| formula | case | theory | remark | isotropic ¹⁷O hyperfine coupling [MHz] | principal ¹⁷O hyperfine value (smallest in size) [MHz] | principal ¹⁷O hyperfine value (middle in size) [MHz] | principal ¹⁷O hyperfine value (largest in size) [MHz] |
|---|---|---|---|---|---|---|---|
| amorphous InGaZnO4 (cooled at 3 K/ps) | O atom (neighbours Ga at 1.84 Å (which has 4 O), In at 2.04 Å (4 O), Zn at 2.05 Å (4 O); 2.81 Å from the defect) at an O vacancy (charge +1; the missing O was bonded to 3 In; nearest metals In at 2.1 Å, In at 2.2 Å, In at 2.3 Å, Zn at 2.9 Å and Ga at 3.4 Å) | HSE06 on r2SCAN geometries | not checked against measurements; a learned potential made the glass; this form is never the stable one in HSE06 | -54.2 | -44.8 | -45.3 | -72.4 |